BaCa2Ag2 [I4/mmm] was studied in DFT (r2SCAN), where its magnetic moment equals 0.00 μ_B/atom.